Computed values

crystal  space group  system  functional  remark  result
HfO₂ (polar orthorhombic Pca2₁) doped with In on 6.25% of the cation sublattice and charge-balanced by vacancies on 1.56% of O sites  -  zero pressure, one Hf₃₀In₂O₆₃ SQS  HSE06  not checked against measurements  VRH bulk modulus 217 GPa; Hill-averaged shear modulus 110 GPa
TaSi2  P6222  -  RPBE on rescaled r²SCAN geometries  not checked against measurements  bulk Sharvin conductance per unit area in the [10-10] direction at 300 K 0.353 ×10¹⁵ S/m²
InGaZnO₄ (amorphous, low density, 5.53 g/cm³)  -  O atom (bonded to 2 In, 1 Ga and 1 Zn at 1.92 to 2.27 Å), sample 5, generated by quenching, no defect introduced  HSE06 on r²SCAN geometries  such values missed their lab check; a learned potential made the glass; the sign means little, as η is near 1  ¹⁷O C_Q -1.95 MHz
the aqueous cleavage of the Sn-O bond of Sn(OH)3-OSn(OH)3 (a cluster model of SnO2) by HF  -  2 further explicit waters, etchant at 1 mol/L, a path on which the metal first binds the new group  PBE0-D3(BJ)/SMD//B3LYP-D4  this method missed its lab check; the metal has fewer neighbors than in many solids, so may react far more easily than its film; the metal may hold too few waters; ωB97M-V's barriers on metals are below measured ones; forms with a further bridge, which can be much lower, were left out  overall free-energy barrier ΔG‡ (25 °C, largest climb from the reactants or any earlier minimum) 39.5 kJ mol⁻¹; common logarithm of the transition-state theory (TST) rate per bond per second in 1 molar etchant at 25 °C 5.9
NH₃-aided reaction of Si(NHSiH₃)₃-NH₂ (SiN cluster model) with liquid water to break the Si-N bond  -  extra explicit waters: 3, etchant: 1 M, mechanism: associative  LC-ωPBE-D3(BJ)/SMD//B3LYP-D4  this method missed its lab check; the change with temperature is unreliable; ωB97M-V's Si-N barriers are far below those from measured etch rates  common logarithm of the transition-state theory (TST) rate per bond per second in 1 molar etchant at 80 °C 1.7
clean m-HfO₂(-111)  -  surface Hf atom (bonded to 6 O, and to F of the adsorbate; 1.0 Å below the adsorbate-free surface's top heavy atom; one of 2 alike) beside the adsorbed product of the step MoF6 → MoF5* + F*, surface coverage 0.76 nm⁻²  PBEsol ΔSCF on r²SCAN+rVV10 geometries  its lab check passed, but had no case like this; the product may have lower forms; less sure for a transition metal in a compound  Hf 4f7/2 chemical shift referenced to the substrate's own Hf 4f7/2 line 0.43 eV
cubic Y2O3  Ia-3  interstitial Pd, with the pure elements as reservoirs  r²SCAN with HSE06 band edges  a lower state may be missing; not checked against measurements  ΔHf (EF = E_VBM + Eg/2) 3.66 eV; equilibrium charge state for a mid-gap Fermi level 1 e
2H-MoTe2  P63/mmc  Cl on Te's site  HSE06  a less sure level; a lower state may be missing; this method missed its lab check on levels  zero-phonon energy for hole capture at a centre of charge 0 0.84 eV; relaxation energy for hole capture in charge state 0 0.28 eV; mean phonon energy ħω for hole capture at q = 0 18 meV; lower-bound estimate of the Huang–Rhys parameter S for hole trapping in charge state 0 15.2; classical hole capture barrier (q = 0) 0.28 eV; peak emission energy Eem for hole capture at charge 0 (if radiative) 0.56 eV